Calculated properties

We ran r2SCAN on Bi₂AuK₂Cs₃ (R3̄m) and found that its formation energy is -0.57 eV/atom.